With HSE06, we obtain for Sb substituting for Ge (site 2 of 3) in TiGe3O8 [Pmmm] (1 in 9) (remark: doubtful: the moment doesn't fit the electron count, so bands are partly filled on this k-mesh) a theoretical maximum gap around the Fermi energy of 2.424 eV, a theoretical E_gap (HOMO-LUMO) of 0.000 eV, a M_tot per cell of 0.748 μB and a largest local magnetic moment (spin contribution) of 0.281 μB.
With optPBE-vdW, we obtain for TlNa2As [P21/m] a theoretical min. direct gap of 0.286 eV.
With PBEsol, we obtain for a neutral missing palladium atom (next to 6 Pd and 8 Sc) in Pd3Sc2Mg [P4/mmm] (24-atom cell) an electronic density of states near the Fermi level (within about 0.4 eV) of 0.592 states/eV per atom.
With MS-B86bl, we obtain for a slab model of the (010) surface of RuTa5 (about 14 Å thick ({110} on the underlying cubic axes), with Hf for the outermost Ta) an electronic density of states near the Fermi level (within about 0.2 eV) of 1.171 states/eV per atom.
Calculations on the (11-20) surface of Sc3S2 [R-3m] (3.6 Å film) with PBEsol yield an electronic density of states near the Fermi level (within about 0.2 eV) of 1.464 states/eV per atom.
Calculations on lead on the tin site (next to 3 S and 3 Se) in Sn4NbS8Se2 [P-3m1] (1 in 16) with r²SCAN+D3(BJ) yield an electronic density of states near the Fermi level (within about 0.4 eV) of 0.178 states/eV per atom.
Calculations on the (100) surface of GaTi3 [Pmmn] (9.2 Å film) with TM yield an electronic density of states near the Fermi level (within about 0.2 eV) of 1.188 states/eV per atom.
Calculations on a neutral aluminum-on-titanium antisite defect (next to 2 Al and 10 Ti) in AlTi7 [Fm-3m] (32-atom cell) with r2SCAN yield an electronic density of states near the Fermi level (within about 0.4 eV) of 1.333 states/eV per atom.
With PET-OMat-S (machine-learned potential), we obtain for Mn2ZrGe2 [I4/mmm] a stiffness matrix element C44 of 68.49 GPa and a Hill-averaged Poisson ratio of 0.320.
Calculations on a neutral missing hafnium atom (site 2 of 4) in Zr3Hf4C7 [R3m] (42-atom cell) with r²SCAN+SOC yield an electronic density of states near the Fermi level (within about 0.4 eV) of 0.251 states/eV per atom.
Calculations on the (0001) surface of Pd3V [P63/mmc] (4.4 Å film) with PBEsol+SOC yield a theoretical band gap E_g of 0.0 eV.
Calculations on the (001) surface of AlIn2 [C2/c] (11.1 Å film) with PBEsol+D3(BJ) yield a work function of 4.0 eV.
With HSEsol, we obtain for a slab model of the (10-10) surface of Ag6CaSr2 (about 7 Å thick ({11-20} on the underlying hexagonal axes), with Au for the outermost Ag) an electronic density of states near the Fermi level (within about 0.2 eV) of 0.239 states/eV per atom.
Calculations on a neutral helium interstitial defect in LaBa5O6 [C2/m] (36-atom cell) with HSE06 yield an electronic density of states near the Fermi level (within about 0.4 eV) of 0.173 states/eV per atom.
Calculations on nitrogen on the oxygen site (next to 2 Mg and 2 V) in V2MgO4 [Imma] (1 in 16) with r2SCAN yield a length of lattice vector a of 5.842 Å, a lattice parameter b of 5.938 Å, a cell length c of 8.453 Å, an avg. dopant–NN distance (4 neighbors) of 2.017 Å and a lattice volume change on a per-atom basis of -0.181 %.
With SOGGA, we obtain for bismuth on the tin site in SnIn2Au4Sb [I4/mmm] (1 in 4) (remark: doubtful: it includes the strain energy of another functional's geometry) an energy of substitution of 0.4 eV.
With r2SCAN, we obtain for Rh3S8 [R-3] a ρ_calc of 5.112 g cm⁻³, an average distance from each atom to its closest neighbor of 2.174 Å and an average distance between Rh and its 6 nearest neighbours of 2.391 Å.
Calculations on a neutral sulfur-on-silver antisite defect in SnAg2Sc2S6 [C2/m] (33-atom cell, from the pure elements) with r²SCAN+SOC (remark: doubtful: it includes the strain energy of another functional's geometry) yield a formation enthalpy of 1.8 eV.
Calculations on lead on the molybdenum site in β-MoGe2 (6.25% Pb) with HSE06 yield an electronic density of states near the Fermi level (within about 0.4 eV) of 0.234 states/eV per atom.
With PBEsol, we obtain for a neutral Te vacancy in Ca3NTe [Pm-3m] (40-atom cell) an electronic density of states near the Fermi level (within about 0.4 eV) of 0.453 states/eV per atom.
With PBEsol, we obtain for CaSrSi2N2 [P21/m] an E_f of -0.8 eV/atom.
With TASK, we obtain for ordered Sn0.2Ge0.8 [Cm] an electronic density of states near the Fermi level (within about 0.4 eV) of 0.014 states/eV per atom.
Calculations on gallium on the tin site (next to 1 Ge and 3 Sn) in Sn5Ge2Si5 [Pm] (1 in 10) with r2SCAN yield an energy of substitution of -0.4 eV.
With PBEsol, we obtain for NiCoTe4 [C2/m] a length of lattice vector a of 12.31 Å, a lattice parameter b of 3.800 Å, a cell length c of 6.587 Å, a ρ_calc of 8.003 g cm⁻³, an average distance from each atom to its closest neighbor of 2.524 Å and a lattice angle β of the conventional cell of 122.3 deg.